Computed values

Q: What does r2SCAN meta-GGA give for an In atom (bonded to 5 O; to 6 O without the defect; 2.57 Å from the defect) at an O vacancy holding two H (charge +2; as one H on metal and a hydroxyl; the missing O was bonded to 4 In; nearest metals In at 2.3 Å, In at 2.3 Å, In at 2.3 Å, In at 2.6 Å and Ga at 3.6 Å) in amorphous InGaZnO4 of low density (5.53 g/cm³) (remark: such values missed their lab check, which had only other elements; a learned potential made the glass)?
A: The quadrupole coupling C_Q of ¹¹⁵In is 334 MHz and the field-gradient asymmetry η is 0.41.

Task: estimate the r²SCAN+rVV10 result for the removal of one surface atom as SiF2(g) on Si(111), with one Cl on each top Si atom, after replacing 5.2 Cl per nm² by F (1.15 nm² cell) (remark: not checked against measurements; an upper bound).
Answer: removal energy (at the easiest site found, with any ligands taken from the surface) 5.27 eV

Q: What does r²SCAN+rVV10 give for the reaction O-H* + Ru(tmm)(CO)3 → O-Ru(CO)3(tmm·H)* (Ru(tmm)(CO)3 = tricarbonyl(trimethylenemethane)ruthenium) on disordered RuO2 on Ru(0001) with an OH density of 3.8 nm⁻² (ruthenium native-oxide model) (1.57 nm² cell) (remark: this method missed its lab check on barriers; a lower path may exist; one patch of a glass that a learned potential made)?
A: The transition-state energy (relative to the separated reactants) is -0.09 eV.

Q: What does transition-state theory on rev-vdW-DF2//r²SCAN+rVV10 give for the reaction Ru(tmm)(CO)3 → C7H5O3Ru* + H* (by C-H scission; Ru(tmm)(CO)3 = tricarbonyl(trimethylenemethane)ruthenium) at a full inhibitor layer of ethanethiol (bound by EtSH → C2H5S* + ½ H2; 6.3 per nm²) on bare Ru(0001) (1.57 nm² cell, gas at 10 Pa) (remark: not checked against measurements; a higher saddle may lie on the way; the inhibitors move aside, over an unknown barrier; with estimated vibrations)?
A: The Arrhenius activation energy of the reaction from the adsorbed state (250 °C) is 2.96 eV, the log10 of the rate constant of the reaction from the adsorbed state in s⁻¹ (250 °C) is -16.1, the log10 of the reverse rate constant in s⁻¹ (250 °C) is 6.2 and the log10 of the reaction probability per collision (250 °C) is -32.0.

Task: estimate the r²SCAN-D4//ωB97X-D3(BJ) result for the gas-phase dissociative electron attachment e⁻ + SiPhCl2 → SiCl2 + Ph⁻ (remark: not checked against measurements).
Answer: thermochemical threshold energy at 0 K 1.69 eV

Q: What does DD-r²SCAN give for interstitial Pt in α-quartz SiO2 (P3221) (net spin 0 μB at charge 0 and 1 μB at charge -1) (remark: one charge is never the lowest (negative U))?
A: The mass-weighted displacement ΔQ between the charge states (0/-1) is 10.80 amu^½ Å and the largest displacement of an atom between the charge states (0/-1) is 0.62 Å.

Task: estimate the rev-vdW-DF2 result for C2H5 overlayer on Ir(111) (1.03 nm² cell).
Answer: work function (3.9 per nm²) 4.70 eV, mean Bader charge per adsorbate (3.9 per nm²) -0.10 e, work function (4.8 per nm²) 4.57 eV, mean Bader charge per adsorbate (4.8 per nm²) -0.11 e, work function (5.8 per nm²) 4.36 eV and mean Bader charge per adsorbate (5.8 per nm²) -0.12 e

Task: estimate the PBEsol on HSE06 geometries result for the V(Al) defect in theta-Al2O3 (C2/m) (charge -1, spin 1, on the Al site with 4 O at a mean 1.77 Å, about C2h symmetry, nucleus: Al with 6 O at 1.89 to 1.96 Å, part of the defect, 3.61 Å from the atom with the most spin) (remark: the isotropic part lacks core polarization).
Answer: isotropic ²⁷Al hyperfine coupling a -2.92 MHz and axial ²⁷Al hyperfine coupling b (A∥ = a + 2b) 0.34 MHz

Task: estimate the DD-r²SCAN result for the Pd(Hf) defect in m-HfO2 (net spin 0 μB at charge 0 and 1 μB at charge -1) (remark: such values missed their lab check).
Answer: vertical emission energy if radiative (electron capture at charge 0) 2.66 eV and vertical photoionization energy (electron release from charge -1) 5.18 eV

Q: What does RPBE + defect scattering theory give for the Sb(Sc) defect in Al3Sc (Pm-3m) (remark: not checked against measurements)?
A: The residual resistivity in the dilute limit is 10.8 μΩ cm per at.%.

Task: estimate the r2SCAN meta-GGA result for interstitial He in RuAl (Pm-3m) (most stable site, He next to 2 Ru and 4 Al).
Answer: shortest He-Ru distance 1.82 Å, shortest He-Al distance 2.26 Å and distance of He from the nearest ideal Ru site 1.49 Å

Q: What does r2SCAN meta-GGA give for C on the Si sublattice at the coincidence-site interface of B20 CoSi(001) and O-terminated α-quartz SiO2(0001) (substituting for Si 1.5 Å from the interface plane, one solute atom per 1.54 nm², matched at 8:7 surface cells, rotated by 0°, SiO2 strained by 2.9% and 1.8%) (remark: not checked against measurements; an idealized interface, with no sites tried inside the SiO2; the partner has distorted; the host has moments that may be an artifact; the interface was relaxed in a higher electronic state)?
A: The segregation energy from a substitutional site in bulk CoSi (negative if bound) is -1.80 eV.

Q: What does r2SCAN meta-GGA give for interstitial F in amorphous In-Ga-Zn-O with an In:Ga:Zn atomic ratio of 2:1:3 (charge -1, as a fluoride ion, with F bonded to Zn at 1.99 Å, Zn at 2.00 Å, Zn at 2.34 Å, Zn at 2.36 Å) (remark: a learned potential made the glass)?
A: The highest harmonic wavenumber of the defect's atoms, with the host held is 397 cm-1 and the Bader charge of that F is -0.80 e.

Task: estimate the rev-vdW-DF2//r²SCAN+rVV10 result for the reaction MoCp2H2 → C10H11Mo* + H* (by C-H scission; MoCp2H2 = bis(cyclopentadienyl)dihydridomolybdenum) at a full inhibitor layer of acetylacetone (enol) (bound by Hacac → C5H7O2* + ½ H2; 3.3 per nm²), less one molecule per cell, on clean (110) surface of molybdenum (1.54 nm² cell) (remark: not checked against measurements).
Answer: reaction energy (from the separated reactants to the adsorbed products) 1.02 eV

Task: estimate the r²SCAN+rVV10 result for one NH3 molecule in fluorosilicate glass (SiOF) with 7% F (modelled as Si36F8O68) (at one cell's lowest site, centred 2.38 Å from the nearest atom of the undisturbed glass, closest contact N to Si 1.99 Å, at rest) (remark: the glass is a bond-switching model).
Answer: Bader charge of the molecule 0.06 e, longest bond length in the molecule 1.022 Å, largest displacement of an atom of the glass 0.33 Å and strain energy of the glass 1.21 eV

Task: estimate the RPBE//r²SCAN+rVV10 result for the reaction CuCl2(py)* → CuCl2(py)(g) (py = pyridine) at the added Cu atom (originally bonded to 3 Cu) on Cu(111) with an adatom (1.37 nm² cell) (remark: not checked against measurements; a state may be metastable).
Answer: desorption energy of the etch product 0.95 eV